DFT results

Compound & Symmetry & System & experiment & Theory & Cohesive energy E$_{coh}$ [eV/atom] \\
\hline
fluorite-type Cl$_2$Sr & - & on the r2SCAN+rVV10 structure & cohesive energy 302.7 kcal/mol (298 K) & AFQMC & 4.34 \\
CsHO & Cmc2$_1$, No. 36 & - & - & r2SCAN & 3.35 \\
wurtzite-derived BeN$_2$Si & - & - & - & r2SCAN+rVV10 & 6.03 \\
cubic spinel Ge$_3$N$_4$ & - & - & - & r2SCAN & 4.46 \\
Cs$_2$Hg$_6$S$_7$ & P4$_2$nm, No. 102 & - & - & r2SCAN & 2.18 \\
haydeeite (Cl$_2$Cu$_3$H$_6$MgO$_6$) & - & - & - & r2SCAN+rVV10 & 3.90 \\
L21 AlCo$_2$Ti & - & - & - & r2SCAN & 5.02 \\
cooperite (PtS) & - & - & cohesive energy 921 kJ/mol (heats of formation) & r2SCAN & 4.86 \\